Calculated properties

1. amorphous InGaZnO4, O atom (bonded to 2 In, 1 Ga and 1 Zn; 3.63 Å from the defect) at an O vacancy (charge 0; the missing O was bonded to 3 In and 1 Ga; nearest metals Ga at 1.8 Å, In at 2.0 Å, In at 2.3 Å, In at 2.6 Å and Ga at 3.6 Å): r²SCAN (remark: such values missed their lab check; a learned potential made the glass; it may ionize in a larger cell) quadrupole coupling C_Q of ¹⁷O 4.04 MHz, field-gradient asymmetry η 0.68